DFT results

compound	space group	theory	remark	energy relative to the composition-weighted average of Cs2SnBr3I3 and Rb2SnBr3I3 in their Fmm2 forms [meV per atom]
CsRbSnBr3I3	No. 5	PBEsol+D3(BJ)	doubtful: it includes the strain energy of another functional's geometry	0.626